Simulation summary

Compound & Symmetry & System & Method & Remark & Result \\
\hline
CHCCHCHCC* → CHCCH* + CHCC* step on the Si-terminated IrSi(011) surface, indexed with b < a < c & - & - & rev-vdW-DF2 & this method missed its lab check & E$_a$ from the adsorbed reactant 1.93 eV \\
NO(ads) on TiN(100) with N/Ti termination & - & - & RPBE//rev-vdW-DF2 & the same calculation in rev-vdW-DF2 missed its lab check on binding energies & adsorption Gibbs free energy ΔG$_{ads}$(T, p) at T = 200 °C and p = 10 Pa, harmonic approximation 0.00 eV; adsorption Gibbs free energy ΔG$_{ads}$(T, p) at T = 300 °C and p = 10 Pa, harmonic approximation 0.25 eV; adsorption Gibbs free energy ΔG$_{ads}$(T, p) at T = 400 °C and p = 10 Pa, harmonic approximation 0.51 eV \\
non-crystalline Si$_3$N$_4$ with 4.3 surface NH$_2$ and 4.3 surface NH per square nanometer & - & bis(cyclopentadienyl)dimethylhafnium adsorbed on a full inhibitor layer of butanal (bound by butanal → C4H8O*; 0.9 per nm²), 1.16 nm² supercell & HSE06-D3(BJ)//r2SCAN+rVV10 & not checked against measurements; one patch of a glass that a learned potential made; the slab has a lower form & molecular adsorption energy (negative if bound) -0.99 eV \\
zinc-blende SiGe & - & S at the Si position (S$_{\mathrm{Si}}$), atomically ordered alloy, net magnetization 1 μB/cell (q = +1), 0 μB/cell (q = 0) & r²SCAN & - & mass-weighted atomic displacement between the relaxed +1 and 0 charge states 0.51 amu^½ Å; ΔR$_{max}$ between charge states +1 and 0 0.01 angstrom \\
sapphire (alumina) & - & N–H complex (N$_{\mathrm{O}}$–H$_{\mathrm{i}}$), charge -1, spin 1/2, about C1 symmetry, nucleus: H with 2 Al at 1.93 to 1.96 Å and 6 O at 2.02 to 2.04 Å, part of the defect and with the most spin & HSE & this charge is never the stable one & isotropic hyperfine constant a of the ¹H nucleus 1418 MHz; axial component b of the ¹H hyperfine tensor (with A∥ = a + 2b) 8.22 MHz; spin density integrated over the atom's Voronoi cell 0.662 electrons; spin-up minus spin-down s occupation in the atom's PAW sphere 0.368 electrons; l = 1 component of the spin population in the atom's PAW sphere 0.001 electrons \\
AlCl3 adsorbed on Al-terminated θ-CuAl2(001) precovered with 21.9 Cu per nm² & - & 1.46 nm² cell & r2SCAN+rVV10//rev-vdW-DF2 & the same calculation in rev-vdW-DF2 missed its lab check on clean surfaces; the surface itself rearranges; the layer rearranges into a lower form than its reference; an adsorbed state may be short-lived; the layer has a lower arrangement that the search missed; the layer is metastable & ΔE$_{ads}$ (negative for stable adsorption) -3.18 eV; adsorption energy relative to that on the clean surface (positive = destabilized) -1.37 eV \\
NiSi (MnP-type) (011) twin GB with O interstitials & - & solute coverage of 1.51 nm⁻² & r²SCAN & not checked against measurements & segregation energy at the most favorable site relative to the corresponding bulk NiSi site, negative if segregating -0.36 eV \\
OsAl & Pm-3m & interstitial Cl, under 1 bar of Cl2, if no compound forms & PBEsol on rescaled r2SCAN geometries & not checked against measurements & base-10 logarithm of the solid solubility of chlorine at 100 °C in atoms per matrix atom -81.6; base-10 logarithm of the solid solubility of chlorine at 400 °C in atoms per matrix atom -47.4; base-10 logarithm of the solid solubility of chlorine at 800 °C in atoms per matrix atom -31.5 \\
gallium nitride & P6$_3$mc & ordered substitutional alloy with Cd occupying 1/8 of the Ga sites, B4 parent lattice, cell formula Ga$_7$CdN$_8$, cell symmetry P3m1, total charge 0, shear plane (10$\bar{1}$0), shear direction [$\bar{1}$2$\bar{1}$0], all other stresses zero & RPBE & - & true shear stress τ at γ = 21% 13.2 GPa; true shear stress τ at γ = 24.5% 14.2 GPa; true shear stress τ at γ = 25.8% 14.3 GPa; true shear stress τ at γ = 28% 14.1 GPa \\
InGaZnO$_4$ in a low-density amorphous state at 5.24 g/cm³ & - & O atom (bonded to 2 In, 1 Ga and 1 Zn; 3.64 Å from the defect) at interstitial H (charge -1; as a hydroxyl; nearest metals In at 2.5 Å, In at 2.7 Å, Zn at 2.8 Å, In at 2.8 Å and In at 3.1 Å) & HSE06 on r2SCAN geometries & such values missed their lab check; a learned potential made the glass; metals trap two of the electrons, and in HSE06 such forms are almost never as stable as charge +1; includes a lasting rearrangement of the glass & ¹⁷O quadrupole coupling constant (C_Q) 6.03 MHz \\
gas-phase dissociative electron attachment e⁻ + Sn(vinyl)3 → Sn(vinyl)2 + C2H3⁻ & - & - & B2GP-PLYP-D3(BJ)//ωB97X-D3(BJ) & not checked against measurements & thermochemical threshold E$_{th}$(0 K) 1.20 eV \\
hydrogenated amorphous silicon carbide (SiC:H) with 42% H (modelled as Si40C44H60) & - & reaction Si-Si + H2O → Si-OH + H-Si of one molecule with one Si-Si bond, at one 2.49 Å bond picked for a low product, with the attacked Si bonded to 1 H, 2 C and 1 Si, and the leaving Si to 3 C and 1 Si at angles of 98°, 107° and 135° to the bond & rev-vdW-DF2 on r2SCAN+rVV10 geometries & barely checked against measurements; the glass is a bond-switching model; probably about 0.2 eV too low, to judge by coupled cluster on molecules & barrier height ΔE‡ relative to the infinitely separated molecule and glass 1.67 eV; E$_{TS}$ − E(lowest state of the molecule beside the bond) 1.83 eV \\
Si-Si bond cleavage by aqueous HF in the Si(GeH$_3$)$_2$(OH)-SiH$_3$ cluster model of SiGe & - & plus 3 explicit H2O, etchant conc. 1 M, proceeding associatively & PBE0-D3(BJ)/SMD//B3LYP-D4 & this method missed its lab check & Gibbs free energy barrier at 25 °C (largest rise from the reactants or any preceding minimum) 99.2 kJ mol⁻¹; common logarithm of the transition-state theory (TST) rate per bond per second in 1 molar etchant at 25 °C -4.6 \\
amorphous In-Ga-O with In:Ga = 2:1 & - & O atom (bonded to 3 In and 1 Ga; 3.95 Å from the defect) at an O vacancy (charge +2; the missing O was bonded to 2 In and 2 Ga; nearest metals Ga at 2.2 Å, In at 2.6 Å, In at 2.7 Å, Ga at 2.7 Å and Ga at 3.4 Å) & r²SCAN & such values missed their lab check; a learned potential made the glass & ¹⁷O quadrupole coupling constant (C_Q) -2.65 MHz; quadrupolar asymmetry parameter η$_Q$ 0.22 \\
P21/c HfO$_2$ with 6.25% of the cations replaced by Si and 6.25% by Ce & - & zero pressure, one Hf$_{28}$Si$_2$Ce$_2$O$_{64}$ SQS & r2SCAN+rVV10 & not checked against measurements & B$_H$ 189 GPa; G$_{VRH}$ 86 GPa \\
4-layer stack of BN in Ab Ca Ab Ba stacking & - & site order: bottom to top, uppercase = anion & HSE06-D3(BJ) on r2SCAN+rVV10 geometries & not checked against measurements & potential step ΔV (upper minus lower vacuum) 3.9 mV; 2D sheet polarization normal to the plane (positive toward the top) 0.035 pC/m \\
silicon nitride wet-etch step in which H2O cleaves the Si-N bond of the model cluster Si(NH$_2$)$_2$F-NHSiH$_3$ in aqueous solution & - & no further explicit waters, etchant at 1 mol/L, associative path & ωB97M-V/SMD//B3LYP-D4 & this method missed its lab check & relative electronic energy of the product complex (separated reactants set to zero) -52.3 kJ mol⁻¹ \\
Mn_Al in Al(111) (site depth 2.4 Å) & - & - & BEEF-vdW on rescaled rev-vdW-DF2 geometries & the same calculation in rev-vdW-DF2 missed its lab check on pure metals & ΔE$_{subst}$ with atomic Mn(g) as source and Al(s) as sink -3.69 eV; segregation energy ΔE$_{seg}$ referenced to a like site 4.7 Å beneath the surface (negative values favour this site) 0.15 eV \\
GaN in the flat-layer P6_3/mmc-type hexagonal structure (planarity imposed), 8.33% of cation sites occupied by Lu & - & zero pressure, one Ga$_{44}$Lu$_4$N$_{48}$ SQS & HSE06 on r2SCAN+rVV10 geometries & not checked against measurements & energy referenced to the wurtzite polymorph 418.6 meV per formula unit \\
P in place of one Sc atom 2.6 Å below the Al/Sc-terminated Al3Sc(111) surface & - & P relaxes off the site & BEEF-vdW on rescaled rev-vdW-DF2 geometries & the same calculation in rev-vdW-DF2 missed its lab check on pure metals & formation energy of substitutional P at the Sc site relative to PH$_3$(g) − 3/2 H$_2$(g) and Sc(s) 2.01 eV; segregation energy ΔE$_{seg}$ referenced to a like site 4.9 Å beneath the surface (negative values favour this site) -0.58 eV \\
amorphous In-Zn-O with In:Zn = 2:1 & - & O atom (bonded to 3 In and 1 Zn; 3.89 Å from the defect) at interstitial H (charge -1; as a hydroxyl; nearest metals In at 2.3 Å, Zn at 2.3 Å, In at 2.4 Å, In at 2.5 Å and In at 2.9 Å) & r²SCAN & such values missed their lab check; a learned potential made the glass; it may ionize in a larger cell; metals trap two of the electrons, and in HSE06 such forms are almost never as stable as charge +1; includes a lasting rearrangement of the glass & ¹⁷O quadrupole coupling constant (C_Q) 2.52 MHz; quadrupolar asymmetry parameter η$_Q$ 0.47 \\
Al(CH$_3$)I$_2$ on the (111) surface of copper & - & - & rev-vdW-DF2 & this method missed its lab check on binding energies & adsorption Gibbs free energy ΔG$_{ads}$(T, p) at T = 200 °C and p = 10 Pa, harmonic approximation -0.91 eV; adsorption Gibbs free energy ΔG$_{ads}$(T, p) at T = 300 °C and p = 10 Pa, harmonic approximation -0.65 eV; adsorption Gibbs free energy ΔG$_{ads}$(T, p) at T = 400 °C and p = 10 Pa, harmonic approximation -0.39 eV \\
Cl⁺ fragment ion production via e⁻ + HfCl$_3$(OH) → HfCl$_2$(OH) + Cl⁺ + 2e⁻ in the gas phase & - & - & r2SCAN-D4//ωB97X-D3(BJ) & not checked against measurements & thermochemical threshold E$_{th}$(0 K) 18.30 eV \\
beta-silicon carbide & - & Au interstitial (Au$_{\mathrm{i}}$) & DD-RSH-CAM + a hydrogenic model with r2SCAN's band mass & a lower state may be missing; spin-orbit coupling matters here, and is left out; less sure for a partly filled d or f shell; this method missed its lab check & (+/0) donor level above the valence band 2.40 eV; (+/0) donor level below the conduction band 0.04 eV \\
rock-salt GaN co-doped with 33.3 at.% Zn and 16.7 at.% Nb (cation basis) & - & zero pressure, one Ga$_{24}$Zn$_{16}$Nb$_8$N$_{48}$ SQS & r²SCAN & the same calculation in HSE06 missed its lab check & calculated band gap (counting any defect levels) 1.41 eV \\
polar Pca2₁ phase of ZrO$_2$ with 3.12 cat.% Sc and 3.12 cat.% V & - & zero pressure, one Zr$_{30}$ScVO$_{64}$ SQS & HSE & not checked against measurements & B$_H$ 188 GPa; G$_{VRH}$ 96 GPa \\
gas-phase ion-pair formation e⁻ + i-C3F7I → i-C3F7⁺ + I⁻ + e⁻ & - & parent molecule: heptafluoro-2-iodopropane & r2SCAN-D4//ωB97X-D3(BJ) & not checked against measurements & thermochemical threshold E$_{th}$(0 K) 9.00 eV \\
amorphous In-Ga-Zn oxide (In:Ga:Zn = 2:1:1) & - & O atom (bonded to 2 In, 1 Ga and 1 Zn; 3.26 Å from the defect) at interstitial H (charge -1; as H on metal; nearest metals Zn at 1.7 Å, In at 1.9 Å, In at 2.6 Å, Zn at 2.7 Å and In at 3.0 Å) & r²SCAN & such values missed their lab check; a learned potential made the glass; usually not the lowest form at this charge; the sign means little, as η is near 1 & ¹⁷O quadrupole coupling constant (C_Q) -0.65 MHz; quadrupolar asymmetry parameter η$_Q$ 0.91 \\
bcc Mo Σ17 (1 $\bar{5}$ 5)/($\bar{7}$ $\bar{1}$ 1) asymmetric grain boundary (61.9°) with interstitial O & - & site ranked 3 of 60 by stability with a machine-learned interatomic potential (1 = most stable), 0.71 solute atoms/nm² & r2SCAN + Landauer transport & this method missed its lab check on pure metals' clean boundaries; the solute changed the boundary's structure & solute-induced increase in specific grain boundary resistance 0.024 fΩ m²; specific resistance (resistance × area) 0.976 fΩ m²; average reflection probability R for electrons incident from the (1 $\bar{5}$ 5) grain 52.7 %; average reflection probability R for electrons incident from the ($\bar{7}$ $\bar{1}$ 1) grain 55.3 %; Landauer conductance per unit area 0.5532 ×10¹⁵ S/m² \\
aqueous In-P scission with HF as the etching species (In(OH)$_2$(H$_2$O)-PH$_2$ cluster for InP) & - & 3 additional explicit waters, etchant concentration 1 mol/L, via initial coordination of the entering group to the metal & ωB97M-V/SMD//B3LYP-D4 & this method missed its lab check; no saddle was found, so a constrained structure stands in for it; includes the metal's uptake of water; the metal may hold too few waters & G$_{rel}$(TS2) at 25 °C (In–F bond making, isolated reactants = 0) 38.8 kJ mol⁻¹ \\
amorphous In-Ga-Zn oxide (In:Ga:Zn = 4:2:3) & - & O atom (bonded to 2 In and 1 Zn; to 2 In and 2 Zn without the defect; 3.93 Å from the defect) at interstitial H (charge -1; as a hydroxyl; nearest metals Zn at 2.3 Å, Zn at 2.3 Å, Zn at 2.5 Å, In at 2.7 Å and In at 3.1 Å) & LAK on r2SCAN geometries & such values missed their lab check; a learned potential made the glass; it may ionize in a larger cell; metals trap two of the electrons, and in HSE06 such forms are almost never as stable as charge +1 & ¹⁷O quadrupole coupling constant (C_Q) 4.57 MHz \\
In-Ga-Zn oxide (amorphous, 2:2:1 metal atomic ratio) & - & O atom (bonded to 1 In, 1 Ga and 1 Zn at 1.89 to 2.12 Å) (the lower in coupling of 2 such), melt-quench model no. 6, without defects & r²SCAN & such values missed their lab check; a learned potential made the glass & ¹⁷O quadrupole coupling constant (C_Q) 5.56 MHz; quadrupolar asymmetry parameter η$_Q$ 0.20 \\